Calculations on YCuGeTe3 [Pnma, No. 62] with r2SCAN+rVV10 yield a Te 5s electron count per atom (filled states) of 1.8, a DOS-weighted average of E − E_VBM over occupied Te 5s states of -11.06 eV, a Te 5p electron count per atom (filled states) of 4.4 and a DOS-weighted average of E − E_VBM over occupied Te 5p states of -2.60 eV.
Calculations on the cesium lead dysprosium iodide CsPbDyI6 [P312, No. 149] with r2SCAN+rVV10 yield a Cs 5p electron count per atom (filled states) of 6.0, a DOS-weighted average of E − E_VBM over occupied Cs 5p states of -7.33 eV, a Pb 6s electron count per atom (filled states) of 2.0, a DOS-weighted average of E − E_VBM over occupied Pb 6s states of -6.60 eV, a Pb 6p electron count per atom (filled states) of 1.6 and a Dy 5d electron count per atom (filled states) of 1.8.
With r2SCAN+rVV10, we obtain for the cesium lanthanum neodymium selenide Cs2LaNdSe4 [P2/m, No. 10] a Se 4p electron count per atom (filled states) of 4.9 and a DOS-weighted average of E − E_VBM over occupied Se 4p states of -1.13 eV.
With DFT-r2SCAN, we obtain for La2EuPt3Pb3 intermetallic [Amm2, No. 38] a Eu 4f electron count per atom (filled states) of 6.8, a centroid of the occupied Eu 4f PDOS (EF = 0) of -0.25 eV, a Pt 5d electron count per atom (filled states) of 9.0, a centroid of the occupied Pt 5d PDOS (EF = 0) of -3.25 eV, a Pb 6s electron count per atom (filled states) of 1.5 and a centroid of the occupied Pb 6s PDOS (EF = 0) of -8.91 eV.
With DFT-r2SCAN, we obtain for BaAu2Al2 [I4/mmm] a Ba 5p electron count per atom (filled states) of 6.0, a centroid of the occupied Ba 5p PDOS (EF = 0) of -13.51 eV, an Au 5d electron count per atom (filled states) of 9.7, a centroid of the occupied Au 5d PDOS (EF = 0) of -5.10 eV, an Al 3p electron count per atom (filled states) of 2.5 and a centroid of the occupied Al 3p PDOS (EF = 0) of -2.79 eV.
Calculations on Sc3Au2Ga3 intermetallic [P-62m, No. 189] with DFT-r2SCAN yield a Sc 3d electron count per atom (filled states) of 1.9, a centroid of the occupied Sc 3d PDOS (EF = 0) of -2.33 eV, an Au 5d electron count per atom (filled states) of 9.5, a centroid of the occupied Au 5d PDOS (EF = 0) of -5.66 eV, a Ga 4s electron count per atom (filled states) of 1.3 and a centroid of the occupied Ga 4s PDOS (EF = 0) of -6.31 eV.
Calculations on the lanthanum rhodium platinum silicide La2Rh3PtSi4 [P-4m2, No. 115] with DFT-r2SCAN yield a Pt 5d electron count per atom (filled states) of 8.9, a centroid of the occupied Pt 5d PDOS (EF = 0) of -4.34 eV, a Si 3p electron count per atom (filled states) of 2.7 and a centroid of the occupied Si 3p PDOS (EF = 0) of -3.60 eV.
With DFT-r2SCAN, we obtain for Mn2Co2RhPtAl2 [P-4m2, No. 115] a Pt 5d electron count per atom (filled states) of 9.0, a centroid of the occupied Pt 5d PDOS (EF = 0) of -4.23 eV, an Al 3p electron count per atom (filled states) of 2.5 and a centroid of the occupied Al 3p PDOS (EF = 0) of -3.69 eV.
Calculations on Sc12Co6In intermetallic [Im-3, No. 204] with DFT-r2SCAN yield an In 5p electron count per atom (filled states) of 3.1 and a centroid of the occupied In 5p PDOS (EF = 0) of -1.66 eV.
With DFT-r2SCAN, we obtain for the lanthanum zirconium oxide La2Zr2O7 [Cmc2_1, No. 36] a La 5d electron count per atom (filled states) of 1.1, a DOS-weighted average of E − E_VBM over occupied La 5d states of -2.20 eV, a La 4f electron count per atom (filled states) of 0.2, a DOS-weighted average of E − E_VBM over occupied La 4f states of -1.21 eV, a Zr 4d electron count per atom (filled states) of 1.8 and a DOS-weighted average of E − E_VBM over occupied Zr 4d states of -2.67 eV.
Calculations on YCoGa [Pnma] with DFT-r2SCAN yield a Ga 4p electron count per atom (filled states) of 2.5 and a centroid of the occupied Ga 4p PDOS (EF = 0) of -2.34 eV.
Calculations on the potassium actinium bismuth telluride K2AcBiTe4 [P2/m, No. 10] with r2SCAN+rVV10 yield a K 3p electron count per atom (filled states) of 6.0, a DOS-weighted average of E − E_VBM over occupied K 3p states of -13.39 eV, a Bi 6s electron count per atom (filled states) of 2.0, a DOS-weighted average of E − E_VBM over occupied Bi 6s states of -10.18 eV, a Bi 6p electron count per atom (filled states) of 2.4 and an Ac 6d electron count per atom (filled states) of 1.9.
Calculations on Y2Cu2Al intermetallic [P4/mbm, No. 127] with DFT-r2SCAN yield an Y 4d electron count per atom (filled states) of 2.2, a centroid of the occupied Y 4d PDOS (EF = 0) of -2.11 eV, a Cu 3d electron count per atom (filled states) of 9.7, a centroid of the occupied Cu 3d PDOS (EF = 0) of -3.42 eV, an Al 3p electron count per atom (filled states) of 2.5 and a centroid of the occupied Al 3p PDOS (EF = 0) of -1.99 eV.
Calculations on C13H15N3O2 [P21/m] with r2SCAN+rVV10 yield a C 2p electron count per atom (filled states) of 2.7, a DOS-weighted average of E − E_VBM over occupied C 2p states of -5.49 eV, a H 1s electron count per atom (filled states) of 0.7, a DOS-weighted average of E − E_VBM over occupied H 1s states of -5.72 eV, an O 2p electron count per atom (filled states) of 4.6 and a DOS-weighted average of E − E_VBM over occupied O 2p states of -4.10 eV.
With DFT-r2SCAN, we obtain for YSc2Ga9 [P4/mmm] an Y 4d electron count per atom (filled states) of 2.5, a centroid of the occupied Y 4d PDOS (EF = 0) of -2.80 eV, a Sc 3d electron count per atom (filled states) of 2.1, a centroid of the occupied Sc 3d PDOS (EF = 0) of -2.24 eV, a Ga 4s electron count per atom (filled states) of 1.1 and a centroid of the occupied Ga 4s PDOS (EF = 0) of -6.31 eV.
Calculations on UPtSn intermetallic [F-43m, No. 216] with DFT-r2SCAN yield a U 6d electron count per atom (filled states) of 2.8, a centroid of the occupied U 6d PDOS (EF = 0) of -2.76 eV, a U 5f electron count per atom (filled states) of 2.8, a centroid of the occupied U 5f PDOS (EF = 0) of -0.95 eV, a Pt 5d electron count per atom (filled states) of 8.7 and a centroid of the occupied Pt 5d PDOS (EF = 0) of -3.86 eV.
Calculations on the strontium americium niobium oxide Sr2AmNbO6 [P2_1/c, No. 14] with DFT-r2SCAN yield an Am 6d electron count per atom (filled states) of 1.3, a DOS-weighted average of E − E_VBM over occupied Am 6d states of -4.66 eV, an Am 5f electron count per atom (filled states) of 6.2, a DOS-weighted average of E − E_VBM over occupied Am 5f states of -0.86 eV, a Nb 4d electron count per atom (filled states) of 2.5 and a DOS-weighted average of E − E_VBM over occupied Nb 4d states of -5.58 eV.
With DFT-r2SCAN, we obtain for Sc7SiS5 [Cmcm] a Sc 3d electron count per atom (filled states) of 2.0, a centroid of the occupied Sc 3d PDOS (EF = 0) of -2.88 eV, a Si 3p electron count per atom (filled states) of 3.4, a centroid of the occupied Si 3p PDOS (EF = 0) of -2.41 eV, a S 3p electron count per atom (filled states) of 4.8 and a centroid of the occupied S 3p PDOS (EF = 0) of -5.48 eV.
Calculations on C6H8CuN10O2 [P21/c] with r2SCAN+rVV10 yield a Cu 3d electron count per atom (filled states) of 9.2, a DOS-weighted average of E − E_VBM over occupied Cu 3d states of -2.14 eV, a C 2p electron count per atom (filled states) of 2.4, a DOS-weighted average of E − E_VBM over occupied C 2p states of -5.85 eV, an O 2p electron count per atom (filled states) of 4.7 and a DOS-weighted average of E − E_VBM over occupied O 2p states of -4.38 eV.
Calculations on the potassium thallium yttrium oxide K3TlY2O6 [C2/m, No. 12] with DFT-r2SCAN yield an Y 4d electron count per atom (filled states) of 1.2, a DOS-weighted average of E − E_VBM over occupied Y 4d states of -1.71 eV, an O 2p electron count per atom (filled states) of 5.0 and a DOS-weighted average of E − E_VBM over occupied O 2p states of -1.09 eV.
Calculations on VMn3Ru4 intermetallic [Pmmm, No. 47] with DFT-r2SCAN yield a V 3d electron count per atom (filled states) of 3.8, a centroid of the occupied V 3d PDOS (EF = 0) of -2.77 eV, a Mn 3d electron count per atom (filled states) of 5.5, a centroid of the occupied Mn 3d PDOS (EF = 0) of -2.82 eV, a Ru 4d electron count per atom (filled states) of 7.4 and a centroid of the occupied Ru 4d PDOS (EF = 0) of -2.83 eV.
With r2SCAN+rVV10, we obtain for VSiTe [P4/nmm, No. 129] a V 3d electron count per atom (filled states) of 4.1, a centroid of the occupied V 3d PDOS (EF = 0) of -1.85 eV, a Si 3p electron count per atom (filled states) of 2.9, a Te 5s electron count per atom (filled states) of 1.8, a centroid of the occupied Te 5s PDOS (EF = 0) of -11.50 eV and a Te 5p electron count per atom (filled states) of 4.3.
With DFT-r2SCAN, we obtain for the rubidium protactinium tungsten oxide Rb2PaW3O12 [R-3m, No. 166] a W 5d electron count per atom (filled states) of 3.1, a centroid of the occupied W 5d PDOS (EF = 0) of -6.97 eV, an O 2p electron count per atom (filled states) of 4.8 and a centroid of the occupied O 2p PDOS (EF = 0) of -5.29 eV.
Calculations on the manganese cobalt ruthenium arsenide Mn3Co2RuAs3 [Amm2, No. 38] with DFT-r2SCAN yield an As 4s electron count per atom (filled states) of 1.6, a centroid of the occupied As 4s PDOS (EF = 0) of -12.84 eV, an As 4p electron count per atom (filled states) of 3.9 and a centroid of the occupied As 4p PDOS (EF = 0) of -5.23 eV.
Calculations on the lanthanum indium carbide La4In2C [I4_1/amd, No. 141] with DFT-r2SCAN yield a La 5d electron count per atom (filled states) of 2.1, a La 4f electron count per atom (filled states) of 0.2, a centroid of the occupied La 4f PDOS (EF = 0) of -1.37 eV, an In 5s electron count per atom (filled states) of 1.2, a centroid of the occupied In 5s PDOS (EF = 0) of -5.31 eV and an In 5p electron count per atom (filled states) of 2.1.
Calculations on HfCu3 [Pmmn] with DFT-r2SCAN yield a Hf 5d electron count per atom (filled states) of 3.4, a centroid of the occupied Hf 5d PDOS (EF = 0) of -2.75 eV, a Cu 3d electron count per atom (filled states) of 9.7 and a centroid of the occupied Cu 3d PDOS (EF = 0) of -3.46 eV.
Calculations on NiPdGa intermetallic [Pnma, No. 62] with DFT-r2SCAN yield a Ni 3d electron count per atom (filled states) of 8.9, a centroid of the occupied Ni 3d PDOS (EF = 0) of -1.53 eV, a Pd 4d electron count per atom (filled states) of 9.3, a centroid of the occupied Pd 4d PDOS (EF = 0) of -3.40 eV, a Ga 4s electron count per atom (filled states) of 1.2 and a centroid of the occupied Ga 4s PDOS (EF = 0) of -7.18 eV.
With DFT-r2SCAN, we obtain for the lanthanum rhodium silver antimonide La2Rh4AgSb3 [P-4m2, No. 115] a La 5d electron count per atom (filled states) of 2.1, a centroid of the occupied La 5d PDOS (EF = 0) of -2.50 eV, a La 4f electron count per atom (filled states) of 0.2, a centroid of the occupied La 4f PDOS (EF = 0) of -1.76 eV, a Rh 4d electron count per atom (filled states) of 8.5 and a centroid of the occupied Rh 4d PDOS (EF = 0) of -2.50 eV.
With DFT-r2SCAN, we obtain for the sodium ruthenium oxide NaRuO2 [C2/m, No. 12] a Ru 4d electron count per atom (filled states) of 6.4, a centroid of the occupied Ru 4d PDOS (EF = 0) of -2.69 eV, an O 2p electron count per atom (filled states) of 5.0 and a centroid of the occupied O 2p PDOS (EF = 0) of -5.26 eV.
With DFT-r2SCAN, we obtain for ZrTa4Nb5 intermetallic [P4/mmm, No. 123] a Zr 4d electron count per atom (filled states) of 3.1, a centroid of the occupied Zr 4d PDOS (EF = 0) of -1.40 eV, a Ta 5d electron count per atom (filled states) of 3.9, a centroid of the occupied Ta 5d PDOS (EF = 0) of -1.65 eV, a Nb 4d electron count per atom (filled states) of 4.3 and a centroid of the occupied Nb 4d PDOS (EF = 0) of -1.66 eV.
Calculations on LaHfFe10 [Pmmm] with DFT-r2SCAN yield a La 5d electron count per atom (filled states) of 2.7, a centroid of the occupied La 5d PDOS (EF = 0) of -2.36 eV, a La 4f electron count per atom (filled states) of 0.2, a centroid of the occupied La 4f PDOS (EF = 0) of -1.56 eV, a Hf 5d electron count per atom (filled states) of 3.0 and a centroid of the occupied Hf 5d PDOS (EF = 0) of -2.46 eV.
Calculations on TiCuGaAl intermetallic [Pmmm, No. 47] with DFT-r2SCAN yield a Ti 3d electron count per atom (filled states) of 3.1, a centroid of the occupied Ti 3d PDOS (EF = 0) of -1.70 eV, a Cu 3d electron count per atom (filled states) of 9.7, a centroid of the occupied Cu 3d PDOS (EF = 0) of -3.33 eV, a Ga 4s electron count per atom (filled states) of 1.1 and a centroid of the occupied Ga 4s PDOS (EF = 0) of -6.97 eV.